Crystal; Space group; System; Functional; Remark; Result
reaction ScCp2* + Al(CH3)2Cl2* → Sc(CH3)Cp2* + Al(CH3)Cl2* on Al/Sc-terminated Al3Sc(111); -; -; rev-vdW-DF2; this method puts whole depositions too far uphill; ΔE_rxn (species adsorbed separately) -0.09 eV
Si–H bond scission by HF2⁻(aq) in the SiGe model cluster Si(GeH3)3–H; -; plus 3 explicit H2O, etchant conc. 1 M, proceeding associatively; ωB97M-V/C-PCM//B3LYP-D4; "this method missed its lab check; the change with temperature is unreliable"; per-bond log10 TST rate (rate in s⁻¹) for 1 M etchant at T = 80 °C -2.4
amorphous Al2O3 with 7.2×10¹⁴ OH/cm²; -; "reaction C4H10O3P* + H2 → BuPO3H2 + H* at a full inhibitor layer of butylphosphonic acid (bound by BuPO3H2 + OH* → PC4H10O3* + H2O; 5.4 per nm²), in-plane cell area 1.11 nm²"; r2SCAN+rVV10; "one patch of a glass that a learned potential made; other bonds change too; the reference surface relaxed to a lower form; the slab has a lower form"; newly formed H-Al bond length in the product 1.58 angstrom
aqueous cleavage of the Si-H bond of Si(SiH3)(NH2)(OH)-H (a cluster model of silicon with nitrogen) by HF2⁻; -; plus 3 explicit H2O, etchant conc. 1 M, proceeding associatively; r2SCAN-D4/SMD//B3LYP-D4; this method missed its lab check; Gibbs free energy of the product complex relative to the separated reactants at 25 °C -109.0 kJ/mol
Nb2O5 in non-crystalline form; -; one H2 molecule; PBE0-D3(BJ) on r2SCAN+rVV10 geometries; "not checked against measurements; a learned potential made the glass"; E_sol (most stable site, vs. free gas, < 0 if bound, median of 5 cells) -0.20 eV
uncovered (0001) face of ruthenium; -; "surface Ru atom (bonded to 9 Ru, and to O of the adsorbate; level with the adsorbate-free surface's top heavy atom; one of 3 alike) beside the adsorbed product of the step Cu(acac)2 → Cu(acac)* + acac*, adsorbed at a surface density of 0.99 × 10¹⁴ per cm²"; r2SCAN+rVV10; the product may have lower forms; "smallest bonded Ru–Ru distance 2.58 angstrom; maximum Ru–Ru bond length 2.77 angstrom; d(Ru–O_ads) 2.10 angstrom"
monoclinic HfO2; P21/c; Zr on Hf's site next to a vacancy of O, on the O site with 4 Hf neighbours at a mean 2.20 Å, net spin 0 μB at charge 0 and 1 μB at charge -1; HISS; "the host also self-traps holes; such values missed their lab check"; vertical emission energy for radiative hole capture at charge state -1 4.99 eV
N vacancy near the interface of pseudomorphic Al0.25Ga0.75N on GaN(0001); -; 6.2-Å depth in GaN relative to interface 2, (000-1) (N-polar) GaN face adjoining Al0.25Ga0.75N, bonded to 4 Ga atoms; DFT-HSE06; one site in one model; "net magnetic moment (spin only) in charge state +1 0.00 μB; shortest Ga···Ga separation across the vacancy, charge state +1 3.20 angstrom"
amorphous SiO2 with one OH group per six Si atoms (Si36O75H6 model); -; one He atom, lowest-energy solute site in one amorphous cell, centred 2.98 Å from the nearest atom of the solute-free host, minimum solute–host separation r(He–O) = 2.98 Å; PBE0-D3(BJ) on r2SCAN+rVV10 geometries; "not checked against measurements; the glass is a bond-switching model"; solution energy (relative to the free gas, negative if bound) -0.05 eV
AlN(0001) (3 NH2 + 1 NH3 on every four surface Al atoms) with the surface product of N-H* + MoCl5 → N-MoCl4* + HCl; -; reaction MoCl4* + H2 → MoHCl3* + HCl, in-plane cell area 1.00 nm²; rev-vdW-DF2//r2SCAN+rVV10; "not checked against measurements; the polar slab has an unscreened field; the precursor's own reaction is doubtful"; "ETS − EIS, with the adsorbed state as initial state (IS) 1.28 eV; energy of the transition state with respect to the separated reactants 1.27 eV; ΔE_rxn (separated reactants → adsorbed products) 0.63 eV; reaction energy from the separated reactants to the separated products 1.05 eV; desorption energy E_des of the gas-phase product 0.42 eV"
the gas-phase dissociative ionization e⁻ + TeO2Cl → TeO2⁺ + Cl + 2 e⁻; -; -; B2GP-PLYP-D3(BJ)//ωB97X-D3(BJ); not checked against measurements; reaction threshold energy from thermochemistry at 0 K 11.75 eV
model SiOCH: methylated a-SiO2, 2.8 Si-CH3 nm⁻², 1.4 OH nm⁻²; -; "reaction Ru(tmm)(CO)3 → Ru(tmm)(CO)2* + CO (Ru(tmm)(CO)3 = tricarbonyl(trimethylenemethane)ruthenium) at a full inhibitor layer of tris(dimethylamino)(methyl)silane (bound by SiMe(NMe2)3 + H* → SiC5H15N2* + C2H7N; 0.7 per nm²), in-plane cell area 1.45 nm²"; optB88-vdW//r2SCAN+rVV10; "not checked against measurements; one patch of a glass that a learned potential made; the slab may have a lower form"; "energy of the transition state with respect to the separated reactants 1.12 eV; ETS − EIS, with the adsorbed state as initial state (IS) 1.89 eV; increase in TS energy caused by the inhibitor, relative to the uninhibited surface, each at its best site 0.17 eV; ΔE_rxn (separated reactants → adsorbed products) 0.87 eV; reaction energy from the separated reactants to the separated products 1.21 eV"
diamond cubic Si; Fd-3m; interstitial Nb, net spin 3 μB at charge +2 and 2 μB at charge +1; DFT-HSE06; such barriers missed their lab check, and real ones can be far lower; "Marcus electron-capture barrier, q = +2 2.24 eV; hole capture barrier Eb (classical, CCD, initial charge state q = +1) 0.06 eV; Marcus hole-capture barrier, q = +1 0.06 eV"
wurtzite AlN co-doped with Be (12.5% of cation sites) and Si (12.5% of cation sites); -; σ = 0, monodomain, single SQS configuration, Al36Be6Si6N48; DFT (LDA); not checked against measurements; "piezoelectric stress coefficient e33 1.49 C/m2; piezoelectric stress coefficient e31 -0.59 C/m2; piezoelectric stress coefficient e15 -0.32 C/m2; e31,f piezoelectric coefficient of a substrate-clamped film -1.04 C/m2"
Ge vacancy (V_Ge) in a free-standing puckered GeS monolayer; -; -; r2SCAN+rVV10; not checked against measurements; "formation energy when neutral (from diamond-structure Ge) 1.06 eV; defect formation energy in the neutral charge state, Ge-rich limit 1.06 eV; defect formation energy in the neutral charge state, S-rich limit 0.74 eV"
5-layer stack of MoS2 in AbA CaC AbA CaC AcA stacking; -; stacking notation starts at the bottom, capitals mark anions; HSE06 on r2SCAN+rVV10 geometries; not checked against measurements; theoretical band gap Eg 1.51 eV
hafnium-doped wurtzite AlN (18.8% of the cation sites) with 6.25% compensating cation vacancies; -; σ = 0, single SQS configuration, Al36Hf9N48; r2SCAN+rVV10; -; longitudinal wave velocity along the c axis at constant electric displacement 7.57 km s⁻¹
gas-phase reaction SiMe(OMe)3 + HF → SiMeF(OMe)2 + MeOH; -; -; r2SCAN-D4//PBE0-D3(BJ); "not checked against measurements; the barrier from the reactants' complex may be much higher"; ΔH^‡ at 298 K for one step, referenced to isolated reactants 40.4 kJ/mol
gas-phase electron-impact dissociative ionization e + TaO2H → TaO2⁺ + H + 2e; -; -; B2GP-PLYP-D3(BJ)//ωB97X-D3(BJ); not checked against measurements; reaction threshold energy from thermochemistry at 0 K 11.49 eV
tetragonal polymorph of ZrO2 (P42/nmc) with 6.25% of its cation sites taken by In and 6.25% by Ta; -; σ = 0, single SQS configuration, Zr28In2Ta2O64; r2SCAN+rVV10; not checked against measurements; mean electronic dielectric constant 5.09
one Mo atom on a defect-free, freestanding hexagonal SiO2 bilayer; -; at the energy maximum along the penetration reaction coordinate; r2SCAN+rVV10; -; "perpendicular distance from the mid-plane of the sheet 2.30 angstrom; atoms-in-molecules (AIM) charge on Mo 0.36 e; Hirshfeld magnetic moment of Mo 4.84 μB; net magnetic moment (spin) 6 μB; d_min(Mo–O) 2.74 angstrom; d_min(Mo–Si) 3.15 angstrom"
gas-phase reaction CH3Cl → CH3 + Cl; -; -; r2SCAN-D4//PBE0-D3(BJ); -; bond dissociation energy at 298 K (as an enthalpy) 334.4 kJ/mol
gas-phase reaction ScCp2(NiPr2) → ScCp2 + NiPr2; -; -; ωB97M(2)//PBE0-D3(BJ); not checked against measurements; bond dissociation energy at 298 K (as an enthalpy) 313.5 kJ/mol
gaseous RuH2Cl; -; name: chlorodihydridoruthenium; B2GP-PLYP-D3(BJ)//ωB97X-D3(BJ); not checked against measurements; vertical photodetachment energy of the anion 2.49 eV